First-principles data

Al2Au [Fm-3m, #225], self-supporting film (orientation (110), thickness 1.06 nm), 5-layer slab / r2SCAN / geometry-optimised interlayer separation (layers 1 and 2 from the top) 2.107 angstrom / geometry-optimised interlayer separation (layers 2 and 3 from the top) 2.110 angstrom / geometry-optimised interlayer separation (layers 3 and 4 from the top) 2.110 angstrom